Relaxed structures from a DFT study of Cd on Ga's site at the Ga core of the 30° Shockley partial in GaSb (F-43m)

They can include metastable forms and reference structures, such as a clean host or a free molecule. Learned potentials proposed many of the starting structures, and made any amorphous part.

The defect in the dipole's cell (CdGa287Sb288), relaxed in r2SCAN:
576
Lattice="23.1983 -21.2788 1.0439 21.9976 21.2788 -0.9209 0 0 17.3492" pbc="T T T"
Sb 13.516 10.186 -0.399
Ga 31.076 11.063 -0.313
Sb 18.605 6.637 -0.203
Sb 26.131 6.621 -0.167
Ga 21.116 7.512 -0.168
Ga 28.627 7.5 -0.222
Sb 21.086 10.168 -0.183
Sb 28.593 10.153 -0.229
Ga 16.048 11.043 -0.247
Ga 23.593 11.046 -0.176
Sb 16.077 13.7 -0.218
Ga 26.093 14.588 -0.168
Ga 18.673 3.984 -0.129
Ga 26.205 3.968 -0.107
Sb 23.593 13.704 -0.139
Ga 18.594 14.595 -0.147
Sb 26.123 17.245 -0.088
Sb 18.69 17.255 -0.04
Ga 21.201 18.153 -0.02
Sb 14.018 -0.48 0.148
Ga 23.83 0.43 0.05
Ga 16.461 0.452 0.057
Ga 14.036 -3.143 0.304
Ga 29.047 -3.1 0.266
Sb 34.243 -3.868 0.405
Ga 11.61 -6.828 0.502
Ga 34.217 -6.552 0.517
Sb 11.628 -4.214 0.507
Sb 9.079 -7.583 0.638
Ga 6.61 -3.13 0.77
Ga 36.808 -3.049 0.94
Sb 6.652 -0.451 0.933
Ga 4.216 0.483 1.047
Sb 44.604 -0.457 1.188
Ga 42.125 0.447 1.252
Sb 4.568 3.124 1.305
Sb 36.954 -0.394 1.421
Ga 7.123 3.993 1.372
Sb 7.181 6.654 1.476
Ga 37.318 4.071 1.644
Sb 37.354 6.706 1.674
Ga 9.718 7.506 1.688
Ga 12.259 11.104 1.744
Sb 12.36 3.046 1.828
Sb 34.838 3.214 1.832
Ga 32.361 7.566 1.805
Sb 32.34 10.204 1.83
Ga 14.866 3.979 1.945
Sb 14.811 6.638 1.857
Sb 29.889 6.631 1.938
Sb 17.316 10.166 1.933
Ga 27.342 11.035 1.948
Sb 10.368 -0.673 2.003
Ga 29.952 3.974 2.006
Sb 22.375 6.624 2.01
Ga 17.332 7.51 1.954
Ga 24.877 7.502 2.002
Sb 24.844 10.156 1.988
Ga 19.829 11.051 1.985
Sb 19.844 13.71 2.024
Sb 27.334 13.687 1.98
Ga 22.354 14.594 2.043
Sb 32.529 -0.439 2.13
Sb 19.943 3.09 2.063
Sb 27.465 3.086 2.066
Ga 22.445 3.97 2.075
Sb 22.419 17.253 2.14
Ga 24.92 18.152 2.113
Sb 25.131 -0.454 2.21
Ga 20.097 0.441 2.24
Ga 27.626 0.432 2.167
Sb 17.608 -0.448 2.287
Ga 12.735 0.44 2.261
Sb 20.269 -18.165 2.392
Ga 22.769 -17.264 2.353
Sb 22.837 -14.608 2.434
Ga 25.347 -13.722 2.442
Ga 22.829 -6.64 2.44
Sb 22.762 -3.986 2.371
Ga 17.75 -3.102 2.394
Ga 25.264 -3.107 2.376
Ga 17.851 -13.706 2.503
Sb 17.854 -11.056 2.527
Sb 25.371 -11.064 2.473
Ga 20.352 -10.175 2.477
Ga 27.886 -10.184 2.517
Sb 20.327 -7.521 2.458
Sb 27.879 -7.525 2.489
Ga 15.312 -6.661 2.538
Sb 15.27 -4.007 2.482
Sb 30.355 -3.978 2.467
Ga 32.874 -3.061 2.506
Ga 30.396 -6.637 2.566
Ga 10.338 -3.262 2.613
Sb 32.943 -11.093 2.679
Ga 12.849 -10.222 2.665
Sb 12.834 -7.579 2.695
Sb 35.479 -7.496 2.726
Ga 34.825 0.696 2.667
Ga 7.827 -6.715 2.825
Sb 7.845 -4.072 2.883
Ga 38.015 -6.654 2.974
Ga 8.113 0.456 2.992
Sb 38.072 -3.992 3.091
Ga 40.619 -3.128 3.168
Sb 3.055 -0.457 3.221
Ga 0.581 0.457 3.291
Sb 40.893 -0.471 3.409
Ga 38.421 0.388 3.527
Sb 8.433 3.071 3.527
Sb 38.541 3.084 3.749
Ga 10.999 3.888 3.92
Sb 10.995 6.578 3.889
Ga 36.11 7.563 3.86
Sb 13.517 10.182 3.943
Ga 33.631 4.164 3.991
Sb 33.591 6.774 3.985
Ga 13.516 7.504 3.999
Ga 31.093 11.054 4.024
Sb 18.602 6.621 4.136
Ga 28.637 7.514 4.112
Sb 28.598 10.166 4.107
Ga 16.042 11.057 4.084
Sb 16.062 13.723 4.115
Sb 16.151 3.091 4.158
Sb 31.212 3.086 4.159
Ga 18.668 3.967 4.212
Ga 26.206 3.968 4.229
Sb 26.142 6.624 4.168
Ga 21.112 7.506 4.171
Sb 21.09 10.163 4.154
Ga 23.597 11.046 4.161
Sb 23.609 13.704 4.196
Ga 18.585 14.596 4.194
Ga 26.112 14.593 4.167
Sb 26.171 17.253 4.245
Ga 31.284 0.402 4.31
Sb 23.713 3.088 4.255
Sb 18.647 17.256 4.298
Ga 21.164 18.151 4.316
Sb 28.809 -0.458 4.39
Sb 21.392 -0.449 4.394
Ga 16.292 0.446 4.426
Ga 23.879 0.436 4.371
Sb 24.002 -18.158 4.516
Ga 26.523 -17.258 4.527
Ga 21.5 -3.102 4.527
Sb 13.791 -0.476 4.543
Ga 19.022 -17.273 4.578
Sb 26.598 -14.602 4.615
Ga 21.585 -13.723 4.611
Sb 21.6 -11.065 4.642
Ga 24.106 -10.182 4.638
Sb 24.088 -7.526 4.618
Ga 19.074 -6.644 4.628
Ga 26.6 -6.65 4.642
Sb 19.011 -3.991 4.561
Sb 26.542 -3.994 4.562
Ga 14.008 -3.125 4.645
Ga 29.054 -3.104 4.601
Sb 19.086 -14.614 4.653
Ga 29.121 -13.721 4.678
Sb 29.158 -11.057 4.7
Ga 16.604 -10.182 4.706
Sb 16.581 -7.532 4.693
Sb 14.118 -11.083 4.803
Ga 31.685 -10.174 4.821
Sb 31.7 -7.498 4.762
Ga 11.546 -6.651 4.848
Sb 34.246 -3.879 4.756
Ga 34.224 -6.564 4.859
Sb 11.522 -3.98 4.86
Sb 9.072 -7.576 4.978
Ga 6.678 -3.142 5.101
Ga 36.818 -3.085 5.245
Sb 6.92 -0.475 5.209
Ga 34.899 0.694 5.182
Ga 4.42 0.456 5.337
Sb 44.512 -0.458 5.557
Ga 42.03 0.445 5.647
Sb 4.597 3.113 5.632
Sb 37.182 -0.468 5.713
Ga 7.139 3.984 5.691
Sb 7.192 6.648 5.801
Ga 37.345 4.055 5.931
Sb 37.364 6.694 6.003
Ga 9.724 7.503 6.019
Sb 34.875 3.193 6.084
Ga 12.257 11.102 6.084
Sb 12.321 3.027 6.185
Sb 14.798 6.619 6.2
Ga 32.356 7.569 6.188
Sb 32.339 10.207 6.188
Ga 14.846 3.953 6.29
Ga 29.943 3.978 6.307
Sb 22.377 6.625 6.347
Sb 29.881 6.635 6.277
Ga 17.323 7.497 6.285
Ga 24.879 7.501 6.336
Sb 17.314 10.154 6.254
Sb 24.842 10.155 6.327
Ga 19.828 11.043 6.317
Ga 27.341 11.031 6.288
Sb 27.327 13.682 6.326
Sb 32.746 -0.386 6.415
Sb 19.949 3.091 6.401
Sb 27.458 3.086 6.405
Ga 22.449 3.971 6.413
Sb 19.85 13.702 6.353
Ga 22.359 14.592 6.371
Ga 24.93 18.157 6.428
Ga 20.124 0.442 6.537
Ga 27.577 0.431 6.55
Sb 22.429 17.251 6.452
Sb 17.643 -0.453 6.558
Sb 25.096 -0.457 6.574
Sb 20.248 -18.167 6.735
Ga 22.755 -17.264 6.695
Sb 22.757 -3.989 6.707
Ga 17.753 -3.106 6.719
Ga 25.256 -3.11 6.704
Sb 22.828 -14.608 6.775
Ga 17.855 -13.707 6.835
Ga 25.338 -13.716 6.782
Sb 25.37 -11.058 6.81
Ga 20.351 -10.176 6.816
Sb 20.324 -7.523 6.8
Sb 27.887 -7.516 6.825
Ga 22.824 -6.644 6.78
Sb 15.273 -4.011 6.802
Sb 30.374 -3.958 6.801
Ga 32.897 -3.025 6.85
Ga 12.568 0.423 6.762
Sb 17.854 -11.057 6.866
Ga 27.888 -10.177 6.857
Ga 15.319 -6.664 6.863
Ga 30.408 -6.623 6.903
Sb 32.944 -11.097 7.016
Ga 12.847 -10.221 6.968
Sb 12.837 -7.581 6.96
Sb 35.472 -7.499 7.074
Ga 10.309 -3.258 7.14
Ga 7.82 -6.724 7.17
Ga 38.005 -6.655 7.325
Sb 7.821 -4.084 7.26
Sb 38.046 -3.99 7.422
Ga 40.59 -3.12 7.518
Sb 3.109 -0.451 7.479
Ga 7.939 0.481 7.497
Ga 0.631 0.457 7.568
Sb 10.291 -0.666 7.752
Sb 40.764 -0.454 7.809
Sb 8.393 3.092 7.884
Ga 38.269 0.47 7.979
Sb 38.509 3.135 8.1
Sb 10.984 6.582 8.231
Ga 36.108 7.565 8.188
Ga 10.977 3.898 8.27
Ga 33.648 3.999 8.31
Sb 33.627 6.659 8.311
Ga 13.508 7.503 8.338
Sb 13.515 10.179 8.281
Sb 28.592 10.153 8.446
Ga 16.049 11.032 8.408
Ga 31.074 11.066 8.362
Sb 16.082 13.686 8.43
Sb 16.169 3.089 8.495
Sb 31.179 3.112 8.486
Ga 18.673 3.984 8.547
Sb 18.605 6.638 8.475
Sb 26.13 6.622 8.509
Ga 21.115 7.512 8.508
Ga 28.626 7.501 8.453
Sb 21.086 10.168 8.494
Ga 23.592 11.047 8.499
Sb 23.593 13.704 8.538
Ga 18.595 14.593 8.519
Ga 26.093 14.588 8.507
Ga 31.412 0.467 8.567
Sb 23.71 3.083 8.595
Ga 26.204 3.968 8.569
Sb 26.123 17.245 8.588
Sb 18.687 17.252 8.607
Ga 21.198 18.15 8.634
Sb 21.34 -0.451 8.746
Sb 28.912 -0.449 8.687
Ga 23.83 0.43 8.725
Ga 16.461 0.452 8.732
Sb 24.012 -18.16 8.843
Sb 14.018 -0.48 8.824
Ga 19.014 -17.273 8.925
Ga 26.532 -17.262 8.851
Sb 26.601 -14.606 8.942
Sb 19 -3.987 8.9
Sb 26.532 -3.99 8.888
Ga 21.494 -3.103 8.865
Ga 29.037 -3.103 8.918
Sb 19.078 -14.614 8.993
Ga 21.579 -13.725 8.952
Ga 29.127 -13.733 9.008
Sb 21.601 -11.067 8.98
Sb 29.158 -11.067 9.035
Ga 16.593 -10.186 9.043
Ga 24.106 -10.183 8.976
Sb 16.566 -7.533 9.033
Sb 24.091 -7.526 8.952
Ga 19.06 -6.642 8.967
Ga 26.601 -6.647 8.975
Ga 14.036 -3.143 8.98
Sb 14.095 -11.064 9.137
Sb 31.692 -7.503 9.101
Sb 34.225 -3.876 9.107
Ga 31.681 -10.179 9.158
Ga 11.609 -6.826 9.178
Ga 34.213 -6.561 9.206
Sb 11.628 -4.213 9.184
Sb 9.078 -7.581 9.314
Ga 6.61 -3.129 9.446
Ga 36.795 -3.061 9.591
Sb 6.652 -0.451 9.607
Ga 4.215 0.481 9.721
Sb 44.595 -0.46 9.859
Ga 42.114 0.439 9.94
Sb 4.566 3.122 9.98
Ga 7.121 3.991 10.047
Sb 36.955 -0.415 10.128
Sb 7.179 6.651 10.151
Ga 37.314 4.057 10.305
Sb 37.353 6.695 10.34
Ga 9.716 7.503 10.362
Ga 12.254 11.107 10.42
Sb 12.36 3.047 10.504
Sb 34.836 3.196 10.51
Sb 14.81 6.639 10.534
Ga 32.361 7.566 10.474
Sb 32.341 10.205 10.501
Ga 14.866 3.98 10.621
Sb 29.889 6.631 10.611
Ga 17.329 7.52 10.628
Sb 17.309 10.178 10.606
Ga 27.341 11.036 10.623
Sb 10.368 -0.673 10.679
Sb 19.943 3.092 10.74
Sb 27.466 3.085 10.74
Ga 29.952 3.974 10.681
Sb 22.374 6.625 10.687
Ga 24.876 7.503 10.678
Sb 24.842 10.158 10.665
Ga 19.824 11.057 10.659
Sb 19.837 13.716 10.7
Sb 27.332 13.688 10.656
Ga 22.347 14.598 10.716
Sb 32.525 -0.453 10.81
Ga 27.627 0.43 10.842
Ga 22.445 3.971 10.751
Sb 22.404 17.256 10.809
Ga 24.909 18.151 10.785
Sb 25.132 -0.455 10.884
Ga 12.735 0.44 10.937
Ga 20.097 0.442 10.915
Ga 22.764 -17.269 11.026
Sb 22.765 -3.987 11.042
Ga 25.267 -3.108 11.044
Sb 17.609 -0.448 10.962
Sb 20.263 -18.17 11.067
Sb 22.832 -14.612 11.109
Ga 25.342 -13.728 11.116
Sb 25.364 -11.07 11.147
Sb 20.327 -7.523 11.131
Ga 22.829 -6.642 11.113
Sb 30.3 -3.993 11.12
Ga 17.753 -3.102 11.069
Ga 17.848 -13.71 11.176
Sb 17.853 -11.059 11.2
Ga 20.351 -10.177 11.15
Ga 27.878 -10.193 11.19
Sb 27.865 -7.535 11.161
Ga 15.314 -6.661 11.212
Ga 30.379 -6.651 11.24
Sb 15.272 -4.006 11.157
Ga 32.797 -3.087 11.183
Ga 12.85 -10.222 11.34
Ga 10.338 -3.261 11.29
Sb 32.94 -11.098 11.356
Sb 12.835 -7.579 11.37
Sb 35.48 -7.497 11.408
Ga 34.82 0.679 11.373
Ga 7.825 -6.714 11.5
Ga 38.03 -6.664 11.612
Sb 7.843 -4.071 11.56
Sb 38.1 -4.035 11.677
Ga 8.112 0.456 11.667
Ga 40.609 -3.148 11.81
Sb 3.051 -0.459 11.894
Ga 0.575 0.452 11.964
Sb 40.88 -0.485 12.088
Ga 38.419 0.41 12.241
Sb 8.432 3.071 12.202
Sb 38.55 3.103 12.414
Ga 36.113 7.558 12.53
Ga 10.999 3.889 12.595
Sb 10.995 6.579 12.564
Sb 13.516 10.188 12.618
Ga 33.628 4.172 12.657
Sb 33.591 6.78 12.653
Ga 13.514 7.51 12.675
Ga 31.094 11.053 12.696
Sb 16.151 3.092 12.833
Sb 31.213 3.085 12.833
Sb 18.598 6.63 12.812
Sb 26.142 6.623 12.843
Ga 21.11 7.51 12.847
Ga 28.637 7.514 12.786
Sb 21.085 10.168 12.829
Sb 28.599 10.166 12.781
Ga 23.592 11.05 12.836
Ga 16.037 11.077 12.761
Sb 16.05 13.743 12.791
Ga 26.107 14.594 12.842
Sb 23.715 3.086 12.929
Ga 18.666 3.974 12.888
Ga 26.208 3.967 12.904
Sb 23.603 13.709 12.872
Ga 18.573 14.607 12.869
Sb 26.16 17.254 12.92
Ga 23.881 0.434 13.046
Ga 31.287 0.402 12.987
Sb 18.626 17.267 12.971
Ga 21.146 18.149 12.989
Sb 28.811 -0.459 13.065
Sb 21.394 -0.45 13.069
Ga 16.293 0.447 13.101
Sb 23.997 -18.163 13.19
Ga 26.516 -17.264 13.201
Sb 19.016 -3.991 13.235
Sb 26.533 -3.996 13.237
Ga 21.507 -3.103 13.202
Sb 13.792 -0.475 13.218
Ga 19.026 -17.26 13.252
Sb 19.09 -14.605 13.328
Sb 26.59 -14.61 13.289
Ga 21.587 -13.719 13.286
Sb 21.601 -11.062 13.317
Ga 24.106 -10.182 13.313
Sb 24.087 -7.526 13.292
Ga 26.597 -6.651 13.318
Ga 19.076 -6.644 13.302
Ga 14.009 -3.124 13.32
Ga 29.041 -3.107 13.275
Ga 29.112 -13.732 13.353
Sb 29.144 -11.073 13.374
Ga 16.605 -10.182 13.379
Sb 16.583 -7.532 13.367
Sb 31.671 -7.531 13.433
Sb 34.118 -3.917 13.379
Sb 14.12 -11.086 13.475
Ga 31.665 -10.196 13.495
Ga 11.547 -6.652 13.523
Ga 34.171 -6.57 13.519
Sb 11.523 -3.981 13.535
Sb 9.072 -7.576 13.651
Ga 6.67 -3.142 13.776
Cd 36.749 -3.092 13.904
Sb 6.918 -0.476 13.883
Ga 34.921 0.718 13.889
Ga 4.418 0.454 14.011
Sb 44.51 -0.46 14.233
Ga 42.027 0.439 14.322
Sb 4.596 3.112 14.306
Sb 37.204 -0.385 14.439
Ga 7.138 3.984 14.366
Sb 7.192 6.648 14.476
Ga 37.347 4.055 14.603
Sb 37.366 6.695 14.676
Ga 9.724 7.506 14.694
Sb 34.864 3.221 14.759
Ga 12.256 11.123 14.754
Sb 12.321 3.029 14.86
Sb 14.798 6.623 14.875
Ga 32.357 7.57 14.86
Sb 17.306 10.171 14.936
Sb 32.34 10.208 14.861
Ga 14.846 3.956 14.965
Ga 29.945 3.979 14.98
Sb 22.377 6.625 15.02
Sb 29.883 6.635 14.95
Ga 17.32 7.51 14.963
Ga 24.879 7.502 15.01
Sb 24.841 10.156 15
Ga 27.34 11.031 14.962
Ga 19.823 11.051 14.994
Sb 19.842 13.71 15.028
Sb 27.326 13.682 15
Ga 22.352 14.596 15.048
Sb 32.753 -0.389 15.086
Sb 19.949 3.092 15.074
Sb 27.46 3.084 15.08
Ga 22.45 3.971 15.086
Sb 22.414 17.255 15.132
Ga 24.919 18.157 15.105
Sb 17.643 -0.453 15.232
Ga 20.124 0.442 15.211
Ga 27.579 0.429 15.224
Sb 25.097 -0.458 15.25
Sb 20.246 -18.168 15.408
Ga 22.751 -17.266 15.369
Sb 22.828 -14.608 15.449
Sb 22.761 -3.988 15.386
Ga 17.755 -3.106 15.393
Ga 25.262 -3.11 15.387
Ga 12.568 0.424 15.436
Ga 17.855 -13.703 15.509
Ga 25.337 -13.717 15.457
Sb 17.856 -11.053 15.541
Sb 25.367 -11.06 15.486
Ga 20.353 -10.174 15.492
Ga 27.884 -10.179 15.532
Sb 20.325 -7.521 15.476
Sb 27.882 -7.519 15.502
Ga 15.32 -6.665 15.537
Ga 22.827 -6.643 15.456
Sb 15.275 -4.011 15.476
Sb 30.345 -3.96 15.487
Ga 32.861 -3.038 15.494
Ga 12.85 -10.225 15.641
Sb 12.838 -7.584 15.634
Ga 30.401 -6.625 15.574
Sb 32.945 -11.094 15.689
Sb 35.474 -7.477 15.732
Ga 7.819 -6.725 15.844
Ga 10.307 -3.258 15.813
Sb 7.819 -4.085 15.933
Ga 38.015 -6.632 16.024
Sb 38.093 -3.989 16.173
Ga 40.597 -3.125 16.226
Sb 3.11 -0.451 16.154
Ga 0.632 0.457 16.241
Ga 7.939 0.481 16.172
Sb 10.29 -0.666 16.425
Sb 40.765 -0.45 16.49
Ga 38.29 0.542 16.643
Sb 8.394 3.093 16.559
Sb 38.524 3.184 16.79
Ga 10.977 3.9 16.945
Sb 10.985 6.585 16.906
Ga 36.111 7.565 16.863
Ga 33.642 4.015 16.984
Sb 33.625 6.67 16.989
Ga 13.508 7.509 17.011
Ga 31.414 0.466 17.225
Sb 16.169 3.089 17.168
Sb 31.179 3.112 17.161
Sb 23.71 3.083 17.269
Sb 21.34 -0.451 17.42
Sb 28.914 -0.449 17.365
Sb 24.012 -18.159 17.517
Ga 26.531 -17.261 17.525
Ga 21.494 -3.103 17.541
Ga 19.03 -17.252 17.599
Sb 26.603 -14.604 17.617
Ga 21.587 -13.715 17.627
Sb 24.095 -7.522 17.63
Ga 19.06 -6.642 17.642
Sb 19 -3.987 17.576
Sb 26.539 -3.986 17.578
Sb 19.087 -14.597 17.668
Ga 29.128 -13.731 17.683
Sb 21.605 -11.06 17.656
Sb 29.16 -11.065 17.709
Ga 16.593 -10.185 17.719
Ga 24.11 -10.178 17.652
Sb 16.566 -7.532 17.708
Ga 26.605 -6.643 17.654
Sb 14.096 -11.064 17.812
Ga 31.683 -10.174 17.829
Sb 31.696 -7.497 17.773
